Compound & System & Theory & Calculated direct band gap [eV] & observed \\
\hline
gamma′-gallium selenide & pressure: 2 GPa & r2SCAN0 & 2.574 & GaSe (phase not stated) at ambient pressure: smallest direct gap 2.11 eV (77 K, at zone centre, electroreflectance) \\